r2SCAN+D3(BJ)-ATM predicts that a neutral Pd-on-Au antisite in PdAuIn4 (space group P4/mmm) (24-atom cell) has a density of states within about 0.4 eV of the Fermi energy of 0.357 states/eV per atom.